When gaseous TaCl⁺ (quartet, cation of: tantalum monochloride) is calculated with r²SCAN-D4//ωB97X-D3(BJ) (remark: the doublet is spin-contaminated, so the true gap may differ much), the electronic energy of the doublet relative to the quartet is 0.31 eV.
We ran r²SCAN+rVV10 on the reaction P=O + H2O → P(OH)-OH of one molecule with one P=O bond in borophosphosilicate glass with three B and two P to 14 Si (modelled as Si28B6P4O75) (at one 1.46 Å bond picked for a low transition state, with the attacked P bonded to 4 O, and the double bond's O to 1 P, in the product) (remark: the glass is a bond-switching model; other bonds change too) and found that its distance from the attacked P to the double bond's O is 1.60 Å, its distance from the attacked P to the molecule's O is 1.78 Å, its distance from the molecule's O to the transferred H is 2.28 Å and its distance from the double bond's O to the transferred H is 0.98 Å.
We ran HSE06 on wurtzite Ga0.75Sc0.25N with Gd on 16.7% of the cation sites (stress-free, one quasi-random Ga28Sc12Gd8N48 cell) (remark: not checked against measurements) and found that its lattice constant a is 3.400 Å and its lattice constant c is 5.247 Å.
We ran PBE0-D3(BJ)//ωB97X-D3(BJ) on the gas-phase dissociative ionization e⁻ + ZrCp2 → ZrCp⁺ + Cp + 2 e⁻ (remark: not checked against measurements) and found that its thermochemical threshold energy at 0 K is 10.20 eV.
We ran RPBE on rescaled rev-vdW-DF2 geometries on Sb in place of one Co atom 0.2 Å below the Al/Co-terminated CoAl(110) surface (Sb relaxes off the site) (remark: the same calculation in rev-vdW-DF2 missed its lab check on pure metals) and found that its substitution energy (Sb taken from gaseous SbH3 minus 3/2 H2, Co returned to ferromagnetic solid Co) is -1.14 eV and its segregation energy (from the like site 4.1 Å deep, negative if this site is favored) is -4.49 eV.
We ran optB88-vdW//r²SCAN+rVV10 on the reaction O-H* + TiCl4 → O-TiCl3* + HCl on methylated amorphous SiO$_2$ with 2.8 × 10¹⁴ Si-CH$_3$/cm² and 1.4 × 10¹⁴ OH/cm² (SiOCH model) (1.45 nm² cell) (remark: not checked against measurements; one patch of a glass that a learned potential made; the slab may have a lower form) and found that its reaction energy (from the separated reactants to the adsorbed products) is -0.70 eV, its reaction energy (from the separated reactants to the separated products) is -0.29 eV and its desorption energy of the gaseous product is 0.40 eV.
We ran harmonic transition-state theory on RPBE//rev-vdW-DF2 on the reaction NH3* + F* → NH2* + HF* on Si-terminated NiSi2(111) (remark: a lower minimum than the products' lies just after the saddle; no saddle was found on the path) and found that its log10 of the backward rate constant in s⁻¹ (300 °C, per site at unit coverages) is 13.0.
We ran BEEF-vdW on rescaled rev-vdW-DF2 geometries on substitutional In at the Co site 0.7 Å below the Si-terminated CoSi$_2$(111) surface (In relaxes off the site) (remark: the same calculation in rev-vdW-DF2 missed its lab check on pure metals; the thin clean slab is slightly more stable with its upper planes slid) and found that its substitution energy (In taken from gaseous InH3 minus 3/2 H2, Co returned to ferromagnetic solid Co) is -0.75 eV.
When PdSn$_4$ (space group Ccce) (r2SCAN structure, axes c < a < b) is calculated with r²SCAN+SOC, the product ρλ of resistivity and mean free path (constant mean free path, along a) is 19.7 ×10⁻¹⁶ Ω m², the product ρλ of resistivity and mean free path (constant mean free path, along b) is 22.6 ×10⁻¹⁶ Ω m², the product ρλ of resistivity and mean free path (constant mean free path, along c) is 19.5 ×10⁻¹⁶ Ω m² and the product ρλ of resistivity and mean free path (constant mean free path, from the conductivity's mean over directions) is 20.5 ×10⁻¹⁶ Ω m².
When an O atom (bonded to 3 In and 1 Ga; 3.49 Å from the defect) at interstitial H (charge +1; as a hydroxyl; nearest metals In at 2.4 Å, In at 2.6 Å, Ga at 2.6 Å, Ga at 2.6 Å and Zn at 2.7 Å) in amorphous In-Ga-Zn oxide (In:Ga:Zn = 3:2:1) is calculated with HSE06 on r²SCAN geometries (remark: such values missed their lab check; a learned potential made the glass; the sign means little, as η is near 1), the quadrupole coupling C_Q of ¹⁷O is -1.83 MHz.
When the aqueous cleavage of the Si-N bond of Si(NH2)3-NHSiF3 (a cluster model of silicon nitride) by water (helped by H3PO4) (3 further explicit waters, etchant at 1 mol/L, an alternative to the lowest path found, associative path) is calculated with r²SCAN-D4/SMD//B3LYP-D4 (remark: this method missed its lab check; ωB97M-V's Si-N barriers are far below those from measured etch rates), the Gibbs energy barrier at 25 °C (largest rise from the reactants or any minimum reached first) is 107.9 kJ/mol.
When crystalline Si$_3$Ge (P-4m2) with 7.5×10²⁰ cm⁻³ of Te impurities at 2.08% Si-site occupancy (ordered alloy, periodic array of neutral dopants, site beside 2 Si and 2 Ge, at the undoped r2SCAN lattice, site symmetry mm2, no spin-orbit coupling) is calculated with TASK on r²SCAN geometries (remark: not checked against measurements; another form is close in energy, and other methods may prefer it; the sampled k-points may miss some valleys), the Fermi level above the conduction band edge (undoped host with as many electrons in jellium) is 0.623 eV.